First-principles data

Crystal; Symmetry; System; Functional; net spin within the atom's Voronoi cell [electrons]
diamond cubic Si; Fd-3m; S on Si's site next to a vacancy of Si, charge +1, spin 1/2, about Cs symmetry, nucleus: Si with 4 Si at 2.35 to 2.36 Å, 5.92 Å from the atom with the most spin, mean of 2 alike; DD-PBE0 on HSE06 geometries; 0.016
4H-SiC; P63mc; N on C's site next to a vacancy of Si, 4H polytype, charge -1, spin 1, on the hexagonal site of C and the quasi-cubic site of Si, about Cs symmetry, nucleus: Si with 4 C at 1.82 to 1.90 Å, 1.82 Å from the atom with the most spin, mean of 2 alike, the higher in isotropic coupling's size of 2 such; r²SCAN on HSE06 geometries; 0.003